Computed values

compound	space group	system	functional	magnetic moment [μB/atom]
CoPt2Ni	P2/m, monoclinic	+2.4% biaxial strain in (001), no Poisson relaxation	LDA	0.78
VCo2Zn	I4/mmm, tetragonal	-	PBEsol	0.25